free-standing ZrO2 slab (parent phase: monoclinic P21/c, orientation: (111), cation layers: 5), double-sided H2O adsorption, 2 per side per 49 Å² cell | one-shot HSE06 on r2SCAN+rVV10 orbitals and geometries (remark: not checked against measurements; sensitive to the arrangement of H) | shift in bulk-based ionization potential from the bare-slab value (averaged over both surfaces): -0.34 eV
a-InGaZnO (In:Ga:Zn = 1:3:2), O atom (bonded to 1 In, 2 Ga and 1 Zn; 3.22 Å from the defect) at interstitial H (charge -1; as H on metal; nearest metals Zn at 1.9 Å, In at 1.9 Å, Ga at 2.6 Å, In at 2.8 Å and Zn at 2.8 Å) | LAK on r2SCAN geometries (remark: such values missed their lab check; a learned potential made the glass; usually not the lowest form at this charge; includes a lasting rearrangement of the glass) | nuclear quadrupole coupling constant C_Q of ¹⁷O: -1.91 MHz
gas-phase dissociation CH3C≡CH → CH2C≡CH + H, parent molecule: propyne | PBE0-D3(BJ)//ωB97X-D3(BJ) (remark: not checked against measurements) | BDE at 0 K: 3.67 eV
Σ37 (750)[001] symmetric tilt grain boundary in bcc Nb | r2SCAN | largest cavity radius, center to nearest nucleus: 2.08 Å
Zn–O cleavage by H3PO4(aq) in Zn(OH)(H2O)2–OGa(OH)2(H2O) (In, Ga, Zn or Sn oxide model cluster, e.g. for IGZO or ITO), plus 3 explicit H2O, etchant conc. 1 M, route beginning with attachment of the incoming group to the metal | ωB97M-V/SMD//B3LYP-D4 (remark: this method missed its lab check; the change with temperature is unreliable; the metal has fewer neighbors than in many solids, so may react far more easily than its film; the metal may hold too few waters; ωB97M-V's barriers on metals are below measured ones; forms with a further bridge, which can be much lower, were left out) | free energy of activation ΔG_act (80 °C, max. rise from reactants or any prior minimum): 20.4 kJ/mol | log10 k (Eyring, per bond, k in s⁻¹, 80 °C, 1 M etchant): 9.8 | free energy of activation ΔG_act (160 °C, max. rise from reactants or any prior minimum): 21.5 kJ/mol | log10 k (Eyring, per bond, k in s⁻¹, 160 °C, 1 M etchant): 10.4
carbon (C) (space group No. 227), Si_C at the (111) CTB, charge state 0 | r2SCAN | Bader charge on Si at the site closest to the fault plane: 3.06 e | nearest-neighbour distance of Si at the site closest to the fault plane: 1.725 Å | Bader charge of Si far from the fault: 3.07 e | distance between Si and its closest neighboring atom, far from the fault: 1.723 Å | relaxation volume far from the fault: 9.0 Å3
diamond cubic silicon (space group No. 227), hydrogen–gold defect pair (H_{i}–Au_{Si}), charge 0, spin 1, about Cs symmetry, nucleus: Si with 3 Si at 2.33 to 2.35 Å and 1 Au at 2.36 Å, 2.36 Å from the atom with the most spin | r2SCAN on HSE06 geometries (remark: the ground state is unsure) | spin density integrated over the atom's Voronoi cell: 0.106 electrons
the gas-phase dissociative electron attachment e⁻ + MoMeF3 → MoMeF2 + F⁻ | PBE0-D3(BJ)//ωB97X-D3(BJ) (remark: not checked against measurements) | 0 K thermochemical limit for the reaction: 1.75 eV
reaction Ru(dmpd)* + O* → Ru(CH3C(CH)CHC(CH2)CH3)* + OH* on Ru(0001), dmpd: 2,4-dimethylpentadienyl | RPBE//rev-vdW-DF2 | activation barrier with respect to the separately adsorbed reactants: 1.64 eV
gaseous ZnMe2(NCMe), name: (acetonitrile)dimethylzinc | binary-encounter-Bethe (BEB) theory on Hartree-Fock orbitals with an ωB97M-V threshold (remark: not checked against measurements) | maximum total electron ionization cross section σ_max: 15.2 Å² | electron energy at which the ionization cross section peaks: 78 eV
Ga2O3 (space group C2/m), β-gallia-type structure, axes b < c < a, β = 104°, in compression along [100], other stresses relaxed | r2SCAN | change in volume when compressed to 10% strain: -4.8 % | change in volume when compressed to 12% strain: -5.9 %
bare Co(0001) versus amorphous SiO2 with 4.1 OH per nm², initial uptake of HfCl4 after the inhibitor (dimethylamino)trimethylsilane (100 Pa; a full layer wherever it stays), precursor at 10 Pa | transition-state theory on rev-vdW-DF2//r2SCAN+rVV10 (no better than guessing on published processes) (remark: this method missed its lab check on sticking probabilities; first steps on ideal surfaces, not a film's selectivity; one patch of a glass that a learned potential made; the slab has a lower form; this approach missed its lab check on selectivity; uptake on Co(0001) is rough; uptake on SiO2 may be too high) | log10(R_Co(0001)/R_SiO2) for uptake at 150 °C: 15.8 | log10(R_Co(0001)/R_SiO2) for uptake at 250 °C: 14.3
the gas-phase dissociative ionization e⁻ + Hf(SH)4 → Hf(SH)3 + SH⁺ + 2 e⁻ | ωB97M-V//ωB97X-D3(BJ) (remark: not checked against measurements) | 0 K thermochemical limit for the reaction: 14.51 eV
clean TiN(100) slab, C atom (bonded to 2 O, and to N of the surface) of intact adsorbed CO2, surface coverage 0.86 nm⁻² | RPBE ΔSCF on r2SCAN+rVV10 geometries (remark: its lab check passed, but had no case like this) | BE(C 1s) relative to the Fermi edge with single-line experimental calibration: 287.88 eV
a 2-atom Sn cluster on bare AlN(10-10), lowest form found, unreacted with the surface | rev-vdW-DF2 (remark: the same calculation in r2SCAN+rVV10 missed its lab check; the program warned about an electronic state) | mean adsorption energy per atom relative to free atoms (positive = exothermic): 3.08 eV
non-crystalline Al2O3 with 7.2 surface OH groups per square nanometer, reaction Mo(CO)6 → Mo(CO)5* + CO at a full inhibitor layer of ethanol (bound by EtOH + OH* → C2H5O* + H2O; 5.4 per nm²), lateral cell area 1.11 nm², under 10 Pa of gas | transition-state theory on HSE06-D3(BJ)//r2SCAN+rVV10 (remark: not checked against measurements; a higher saddle may lie on the way; a surface atom is drawn up, over an unknown barrier; an unconfirmed saddle; one patch of a glass that a learned potential made; the slab has a lower form; with estimated vibrations) | log10(r_net / s⁻¹) per site at 150 °C, competing reactions neglected: -30.2 | log10(r_net / s⁻¹) per site at 250 °C, competing reactions neglected: -24.5 | log10(r_net / s⁻¹) per site at 350 °C, competing reactions neglected: -20.6
ZrO2 in the monoclinic P21/c phase with cation-site fractions of 6.25% Gd and 6.25% Ga and a compensating O-site vacancy fraction of 3.12%, no applied stress, one SQS realization with cell contents Zr28Gd2Ga2O62 | r2SCAN+rVV10 | ⟨Z*⟩ of Gd: 4.00 e | ⟨Z*⟩ of Zr: 5.23 e | ⟨Z*⟩ of Ga: 3.48 e | ⟨Z*⟩ of O: -2.60 e
SiO2(101) (α-cristobalite, 4.9 single silanols/nm²), band of the antisymmetric In-C stretch of CH3 bonded to In (one mode per cell) at the reacting site after the step O-H* + InMe3 → O-InMe2* + CH4, supercell cross-section 1.6 nm² | r2SCAN+rVV10 (remark: not checked against measurements; the product may have lower forms) | IIR per cell (E ⊥ surface): 0.5 km/mol
dysprosium oxide (Dy2O3) (space group No. 206), phosphorus dopant on a dysprosium site (P_{Dy}), Wyckoff 8a site, 6-fold coordinated by O, mean neighbour distance 2.28 Å | r2SCAN with HSE06 band edges (remark: the host's gap may be too narrow; 4f levels left out) | transition level (+2/0) above Ev: 3.24 eV | transition level (+2/0) below Ec: 2.21 eV
3C-silicon carbide (space group No. 216), cadmium dopant on a carbon site (Cd_{C}) | DD-RSH-CAM | shortest Cd–Si bond length, q = +4: 2.42 Å | Cd off-site displacement, q = +4: 0.01 Å | shortest Cd–Si bond length, q = +3: 2.37 Å | Cd off-site displacement, q = +3: 0.35 Å | shortest Cd–Si bond length, q = +2: 2.37 Å | Cd off-site displacement, q = +2: 0.41 Å
Al(N(CH3)2)/NiAl(110) (Al/Ni-terminated) | RPBE//rev-vdW-DF2 (remark: the same calculation in rev-vdW-DF2 missed its lab check) | energy of formation from Al(s), CH4(g), NH3(g) and H2(g): 1.42 eV
180° polarization domain wall on (21-30) in wurtzite-structure CuBr, kinked IDB*, kink spacing 2½ cells, migrating by kink motion | HSE06 on r2SCAN+rVV10 geometries (remark: not checked against measurements; the cell's two walls may interact) | DW energy: 187.9 mJ/m² | domain-wall migration barrier per unit area: 43.5 mJ/m²
tantalum nitride (TaN) (space group No. 187), random distribution of tantalum vacancies, 2.9 defects per 100 lattice sites, i.e. 6% of the Ta sublattice | LDA on PBEsol geometries | g(EF), electronic density of states per atom at the Fermi level: 0.17 states/(eV atom)
perovskite SrTiO3 with 5 Hf for Ti in 8 formula units, one quasi-random cell, stress-free | PBEsol (remark: not checked against measurements) | ΔE vs. 0.375 SrTiO3 (perovskite) + 0.625 SrHfO3 (perovskite): 62.3 meV per formula unit
a-Ga-Zn-O (cation ratio Ga:Zn = 2:1), O atom (bonded to 2 Ga and 1 Zn; 2.70 Å from the defect) at an O vacancy holding one H (charge -1; as H on metal; the missing O was bonded to 2 Ga and 1 Zn; nearest metals Ga at 1.3 Å, Ga at 2.0 Å, Zn at 2.1 Å, Ga at 3.1 Å and Ga at 3.3 Å) | r2SCAN (remark: not checked against measurements; a learned potential made the glass; metals trap two of the electrons, and in HSE06 such forms are almost never as stable as charge +1; without the cell's charged background, about 0.2 eV higher per unit of positive charge; with the core hole its sign may differ) | initial-state ΔBE(O 1s) vs. the O mean in the defect-free film: -0.12 eV | change in the atom's initial-state O 1s binding energy on introducing the defect: -0.13 eV
a-InGaZnO (In:Ga:Zn = 1:2:1), H atom (of a hydroxyl; nearest O at 0.975 and 1.82 Å; its O has Ga at 1.93 Å (which has 5 O), In at 2.33 Å (4 O)) at interstitial H (charge -1; as a hydroxyl; nearest metals Ga at 2.5 Å, Ga at 2.6 Å, Zn at 2.6 Å, In at 2.8 Å and Ga at 2.8 Å) | r2SCAN (remark: such values missed their lab check, which had only other elements; a learned potential made the glass; it may ionize in a larger cell; metals trap two of the electrons, and in HSE06 such forms are almost never as stable as charge +1) | ²H C_Q: 0.254 MHz | η (EFG): 0.04
restructured fluorinated (-111)-oriented monoclinic HfO2 surface with F, after exchanging 0.8 × 10¹⁴ O atoms/cm² for 2 F apiece, 1.31 nm^2 surface supercell | r2SCAN+rVV10 (remark: a rebuilt layer, which a real surface needn't reach; from a provisional projection) | mean F-Hf ICOHP for added F bonded to 3 Hf: -2.64 eV | mean fluorine–hafnium bond order (ICOBI) for added fluorine bound to 3 Hf: 0.28
the (21-31) twin boundary in WC-type MoP | r2SCAN (remark: not checked against measurements) | work of separation W_sep to relaxed, clean crystal surfaces: 3.38 J/m^2 | bulk W_sep on the GB planes: 4.95 J/m^2
CaPdIn (space group No. 62), after r2SCAN structural relaxation, unit cell with b < a < c | r2SCAN + Boltzmann transport with a constant relaxation time (remark: this method missed its lab check on Hall coefficients for a constant mean free path; a component's sign depends on the scattering that is assumed; so anisotropic that a polycrystal's value can lie far from the mean) | ordinary low-field Hall coefficient RH for B ∥ a at 295 K (negative for electrons): 4.88 ×10⁻¹⁰ m³/C | ordinary Hall effect (OHE) coefficient in a weak b-axis magnetic field at 295 K (negative for electrons): 1.09 ×10⁻¹⁰ m³/C | low-field ordinary RH (295 K, H ∥ c): 1.57 ×10⁻¹⁰ m³/C | direction-averaged ordinary low-field Hall coefficient RH at 295 K (negative for electrons): 2.51 ×10⁻¹⁰ m³/C
one Cu atom inserted into a silicon-rich a-SiN:H network containing 13% hydrogen, charge: 0, configurational average over supercells | HSE06 on r2SCAN geometries (remark: not checked against measurements; the glass is a bond-switching model; the guest binds to a flaw of the glass in some cells) | migration energy barrier to a distance of 10 Å, referenced to the lowest site: 1.22 eV
CCC* → C2* + C* on Al/Sc-terminated Al3Sc(111) | harmonic transition-state theory on RPBE//rev-vdW-DF2 (remark: an adsorbed atom has sunk below the surface; the surface itself rearranges) | log10 of the reverse rate coefficient in s⁻¹ per surface site at 300 °C, for unit coverages of the reacting species: -0.3
Al2Sc (space group No. 227), Sc_Al–Al_i defect pair, most stable configuration found | RPBE + dilute-defect thermodynamics (remark: not checked against measurements) | effective formation energy at 300 °C in the stoichiometric crystal: 4.25 eV | apparent activation energy of defect formation at 300 °C for a 0.2 at.% Al excess: 5.17 eV | apparent activation energy of defect formation at 300 °C for a 0.2 at.% Sc excess: 3.34 eV